DFT results

formula & symmetry & theory & theoretical E$_{gap}$ [eV] \\
\hline
Nb$_2$SiN & Amm2, #38 & PBE & 0.00 \\